First-principles data

Formula & Space group & Case & Functional & Remark & Result \\
\hline
parallel bilayer of WSi2N4 on MoSi2N4 in AbBcBbA CaAbAaC stacking & - & bottom-up stacking notation, uppercase anions, strained into a commensurate 1×1 cell & DFT (LDA) & not checked against measurements & energy relative to AbBcBbA BcCaCcB stacking -0.06 meV per unit cell; interlayer distance between facing atomic planes 2.999 Å; Δφ (electrostatic potential in vacuum, above minus below) -137.1 mV; rigid-layer shear (C) mode frequency 15.5 cm⁻¹; rigid-layer breathing mode frequency 25.7 cm⁻¹ \\
Ta at the Ru(0001)/Si-terminated 3C-SiC(111) coincidence interface & - & most compressed Ru site, solute density 1/0.76 nm⁻², coincidence cell 4:3, twist 30°, ε(SiC) = 1.4%, 1.4% & DFT (r2SCAN) & not checked against measurements; an idealized interface, with no sites tried inside the SiC & ΔE_seg (bulk Ru substitutional reference, negative = exothermic segregation) 0.03 eV \\
MgO & Fm-3m & vacancy on O's site, neutral, 1e20 defects/cm³ & PBEsol (partly with r²SCAN force constants) + T-matrix and Boltzmann transport & the same calculation in r2SCAN missed its lab check; the change in the bonds probably reaches beyond the atoms calculated; a lower structure may have been missed; this charge state may not be the stable one & κL at 200 K 78.6 W/mK; κL at 400 K 36.6 W/mK; κL at 600 K 23.0 W/mK \\
second intermediate in the aqueous cleavage of the Ge-O bond of Ge(OH)3-OH by HF2⁻ & - & 3 further explicit waters, etchant at 1 mol/L, associative path; at this point: adduct & ωB97M-V/SMD//B3LYP-D4 & - & Wiberg index of the scissile Ge–O bond to the leaving group 0.41; IAO partial charge of the central Ge 1.76 e; q_IAO(leaving O) -0.72 e; WBI of the newly formed Ge–F bond 0.49 \\
InGaZnO4 (amorphous) & - & Zn atom (with a share of the trapped electrons; neighbours O at 1.94, 1.99 and 1.99 Å; nearest metal In at 2.58 Å; 2.2 Å from the defect) at an O vacancy holding one H (charge -1; as H on metal; the missing O was bonded to 1 In and 3 Zn; nearest metals In at 1.4 Å, Zn at 2.2 Å, Zn at 2.4 Å, Zn at 3.0 Å and In at 3.2 Å) & HSE06 on r²SCAN geometries & such values missed their lab check; a learned potential made the glass; metals trap two of the electrons, and in HSE06 such forms are almost never as stable as charge +1; includes a lasting rearrangement of the glass & C_Q (e²qQ/h) of ⁶⁷Zn 11.5 MHz; quadrupole asymmetry parameter η 0.40 \\
a-SiC:H (42 at.% H, Si40C44H60) & - & one CO molecule, at one cell's bottleneck, in a ring of 12 Si and 12 C atoms, centred 1.31 Å from the nearest atom of the undisturbed glass, closest contact C to H 2.06 Å, at the transition state & r²SCAN+rVV10 & the glass is a bond-switching model; for the intact gas, which may also react with the glass & QTAIM charge of the molecule -0.14 e; bond length of the molecule 1.147 Å; displacement of the most displaced atom of the amorphous host 0.85 Å; deformation energy of the glass 0.86 eV \\
BP & #216 & Cd_B at the (111) CTB, twinned by rotation, not reflection, net charge -1 & r²SCAN (VASP) & not checked against measurements; uncertain by about 0.005 eV from the potential step across the fault & dopant segregation energy at the site closest to the fault plane, taken from the side of the polar fault with the lower dopant energy, negative values meaning segregation is favored -0.201 eV \\
vacancy-compensated, anion-doped Pca2₁ ZrO2 with N on 6.25% of anion sites and 3.12% of O sites empty & - & no applied stress or strain, modeled with a Zr32O58N4 cell & DFT (r2SCAN) & not checked against measurements; the polar phase is strongly distorted; a more distorted form of the stress-free polar phase is lower & bulk modulus (Voigt–Reuss–Hill average) 211 GPa; shear modulus (Voigt–Reuss–Hill average) 95 GPa \\
GaN & #186 & WZ, [10-10] tension, other σij = 0 & DFT (r2SCAN) & - & true stress σ at a tensile strain of 15% 37.2 GPa; true stress σ at a tensile strain of 17.5% 39.6 GPa; true stress σ at a tensile strain of 20% 38.9 GPa; true stress σ at a tensile strain of 22.5% 25.5 GPa \\
gas-phase ion-pair formation e⁻ + InH3(NCMe) → InH2(NCMe)⁺ + H⁻ + e⁻ & - & NCMe: acetonitrile & r²SCAN-D4//ωB97X-D3(BJ) & not checked against measurements & thermodynamic threshold energy at 0 K 7.76 eV \\
interstitial F in amorphous In-Ga-Zn-O with an In:Ga:Zn atomic ratio of 1:1:2 & - & fluoride site at q = -1, bond lengths F–Ga 1.90 Å and F–In 2.22 Å, EF at the CBM, referenced to ½F2 & DFT (r2SCAN) & a learned potential made the glass; not checked against measurements; one site in one model; includes a lasting rearrangement of the glass & defect formation energy E^f[X^q] for q = -1 -3.08 eV \\
bare Ru(0001) & - & reaction [C5H6O2]H* + Hf(OtBu)4 → [C5H6O2]Hf(OtBu)3* + tBuOH (Hf(OtBu)4 = tetrakis(tert-butoxo)hafnium) at a full inhibitor layer of acetylacetone (enol) (bound by Hacac → C5H7O2* + ½ H2; 2.5 per nm²), 1.57 nm² cell, gas at 10 Pa & transition-state theory on r²SCAN+rVV10 & not checked against measurements; with estimated vibrations & log10 of the net rate per site in s⁻¹ at 150 °C, ignoring competing reactions -7.5; log10 of the net rate per site in s⁻¹ at 250 °C, ignoring competing reactions -6.9; log10 of the net rate per site in s⁻¹ at 350 °C, ignoring competing reactions -6.4 \\